compound	symmetry	functional	remark	result
GdRuO4	C2/c	r2SCAN meta-GGA	-	mean Gd spin moment together with the spin it induces in its surroundings 7 μB; mean Ru spin moment together with the spin it induces in its surroundings 3 μB
MnGa2F6	C2/c	r2SCAN+U	-	mean Mn spin moment together with the spin it induces in its surroundings 5 μB
Mg2NiWO6	P21/c	r2SCAN+U	-	mean Ni spin moment together with the spin it induces in its surroundings 2 μB
KTlOs2O8	C2/m	r2SCAN meta-GGA	-	mean Os spin moment together with the spin it induces in its surroundings 1 μB
ScVSb	Pnma	r2SCAN meta-GGA	With all its spins parallel, the crystal lies 143 meV per spin above this order in r2SCAN, which is far less than in the model. So its spins don't follow the model, and none of these values can be relied on	mean V spin moment together with the spin it induces in its surroundings 2.14 μB
Fr2CoMnS4	Fddd	r2SCAN meta-GGA	-	mean Co spin moment together with the spin it induces in its surroundings 3.34 μB; mean Mn spin moment together with the spin it induces in its surroundings 3.34 μB
Zr3MnRh2	Cmmm	r2SCAN meta-GGA	-	mean Mn spin moment together with the spin it induces in its surroundings 2.38 μB
BaGd2NiO5	Immm	r2SCAN+U	-	mean Gd spin moment together with the spin it induces in its surroundings 7 μB; mean Ni spin moment together with the spin it induces in its surroundings 2 μB
MgCrVO4	Imma	r2SCAN meta-GGA	-	mean Cr spin moment together with the spin it induces in its surroundings 2.91 μB; mean V spin moment together with the spin it induces in its surroundings 1.91 μB
Fe2CrO5	Cmcm	r2SCAN meta-GGA	-	mean Fe spin moment together with the spin it induces in its surroundings 4.68 μB; mean Cr spin moment together with the spin it induces in its surroundings 1.9 μB
CsMnF4	P4/n	r2SCAN+U	-	mean Mn spin moment together with the spin it induces in its surroundings 4 μB
SrRhV2O8	P-3m1	r2SCAN meta-GGA	-	mean Rh spin moment together with the spin it induces in its surroundings 1 μB
ScTi6Sn4	R-3m	r2SCAN meta-GGA	-	mean Ti spin moment together with the spin it induces in its surroundings 1.06 μB
Li8TaO6	P-1	r2SCAN meta-GGA	-	mean Ta spin moment together with the spin it induces in its surroundings 1 μB
NiPNO5	Pmn21	r2SCAN+U+rVV10	-	mean Ni spin moment together with the spin it induces in its surroundings 2 μB
Gd(NO3)(OH)2	P21	r2SCAN+rVV10	-	mean Gd spin moment together with the spin it induces in its surroundings 7 μB